DFT results

When the (101) surface of L10 NiPt in P4/mmm (4.3 Å film) is calculated with CHGNet 0.3.0 (machine-learned potential), the surface energy is 1.3 J/m2.

When the (100) marcasite-type ruthenium diantimonide surface (12.0 Å thick) is calculated with PET-OMat-S (machine-learned potential), the surface energy is 1.6 J/m2.

When the (100) Ru2GeSi surface in P2_1 (9.5 Å thick) is calculated with DFT-PBE (remark: doubtful: it includes the strain energy of another functional's geometry), the surface energy is 1.7 J/m2.

We ran DFT (LDA) on the (010) Zn2Hg3SeTe4 surface in Cm (9.0 Å thick) (remark: doubtful: it includes the strain energy of another functional's geometry) and found that its surface energy is 0.4 J/m2.

When the (11-20) AlGaInP3 surface in P3m1 (4.0 Å thick) is calculated with DFT-PBE (remark: doubtful: it includes the strain energy of another functional's geometry), the surface energy is 0.6 J/m2.

When the (110) surface of NiRu in P4/mmm (9.0 Å film) is calculated with r²SCAN+rVV10 (remark: doubtful: it includes the strain energy of another functional's geometry), the surface energy is 3.1 J/m2.

When the (110) tungsten phosphide surface in I4_1md (4.5 Å thick) is calculated with PET-OMat-S (machine-learned potential), the surface energy is 1.8 J/m2.

We ran DFT (LDA) on the (100) Ni2LaGe2 surface in I4/mmm (4.2 Å thick) (remark: doubtful: it includes the strain energy of another functional's geometry) and found that its surface energy is 1.5 J/m2.

When the (100) Ni4WTi surface in C2/m (7.7 Å thick) is calculated with revPBE (remark: doubtful: it includes the strain energy of another functional's geometry), the surface energy is 2.6 J/m2.

We ran PET-OMAD-S (machine-learned potential) on the (10-10) wurtzite gallium phosphide surface in P6_3mc (6.7 Å thick) and found that its surface energy is 0.7 J/m2. Experiment gives GaP (zinc-blende, F-43m) a surface energy of 1.9 J/m² ((110) face).

When the (11-20) GaInP2 surface in P3m1 (4.0 Å thick) is calculated with PBEsol+D3 (remark: doubtful: it includes the strain energy of another functional's geometry), the surface energy is 0.7 J/m2.

We ran DFT-PBEsol on the (001) NiPdGeSi surface in P2_1 (16.7 Å thick) (remark: doubtful: the cells may differ in a second way, such as a distortion that only some of them made, so their differences needn't come from the stated change) and found that its surface energy is 1.1 J/m2.

We ran DFT-PBEsol on the (010) surface of TiNiS2 in Imm2 (11.2 Å film) and found that its surface energy is 1.1 J/m2.

We ran r²SCAN+rVV10 on the (100) surface of Y2Ni2Ge in Immm (4.1 Å film) (remark: doubtful: it includes the strain energy of another functional's geometry) and found that its surface energy is 1.5 J/m2.

When the (100) surface of D022-TiGa3 in I4/mmm (3.8 Å film) is calculated with PET-OMat-S (machine-learned potential), the surface energy is 1.3 J/m2.

When the (0001) Ag3Zn surface in P6_3/mmc (4.6 Å thick) is calculated with DFT-PBEsol, the surface energy is 0.9 J/m2.

We ran PET-MAD-S 1.6 (machine-learned potential) on the (10-10) surface of LiAgF2 in R-3m (4.3 Å film) and found that its surface energy is 0.8 J/m2.

We ran PET-OMAD-S (machine-learned potential) on the (100) Li2BaGeS4 surface in I-42m (13.4 Å thick) and found that its surface energy is 0.4 J/m2.

When the (010) surface of Ge2SiN4 in P21/m (6.0 Å film) is calculated with DFT-PBE (remark: doubtful: it includes the strain energy of another functional's geometry), the surface energy is 2.1 J/m2.

When the (100) surface of In3N2As in Imm2 (7.5 Å film) is calculated with DFT-PBEsol, the surface energy is 0.8 J/m2.

When the (010) surface of AgPS3 in C2/m (6.7 Å film) is calculated with LAK (remark: doubtful: it includes the strain energy of another functional's geometry), the surface energy is 0.2 J/m2.

We ran vdW-DF-C09 on the (110) SnInNi2 surface in Fm-3m (4.5 Å thick) and found that its surface energy is 1.2 J/m2.

When the (110) platinum surface (6.9 Å thick) is calculated with MACE-MPA-0 (machine-learned potential), the surface energy is 2.0 J/m2. Measurements on Pt (Fm-3m) find a mean surface energy of 2.28 J/m² (solid at melting point).

When the (001) Hg2As3I surface in C2/c (4.2 Å thick) is calculated with PET-OMat-S (machine-learned potential), the surface energy is 0.2 J/m2.

When the (110) thortveitite-type magnesium pyroarsenate surface in C2/m (15.5 Å thick) is calculated with PBE+D3(BJ) (remark: doubtful: it includes the strain energy of another functional's geometry), the surface energy is 0.8 J/m2.

We ran MACE-MPA-0 (machine-learned potential) on the (100) surface of VGeO4 in Cmmm (9.5 Å film) and found that its surface energy is 0.8 J/m2.

When the (110) Al5Ni4Co surface in P4/mmm (8.0 Å thick) is calculated with DFT-PBEsol, the surface energy is 1.9 J/m2.

When the (100) Sn4Pb surface in I-4m2 (7.0 Å thick) is calculated with r²SCAN+SOC (remark: doubtful: it includes the strain energy of another functional's geometry), the surface energy is 0.5 J/m2.

We ran CHGNet 0.3.0 (machine-learned potential) on the (100) surface of β-Sn in I41/amd (14.8 Å film) and found that its surface energy is 0.2 J/m2. Experimentally, Sn (I41/amd) has a mean surface energy of 0.673 J/m² (at melting point, in vacuum, zero creep).

We ran DFT-PBEsol on the (010) NbTaAsP surface in Imm2 (3.4 Å thick) and found that its surface energy is 2.1 J/m2.

We ran DFT-PBEsol on the (010) Fe2SiP surface in Pmc2_1 (5.9 Å thick) (remark: doubtful) and found that its surface energy is 3.5 J/m2.

When the (11-20) InNi4Sb surface in P-6m2 (4.2 Å thick) is calculated with DFT (LDA), the surface energy is 1.3 J/m2.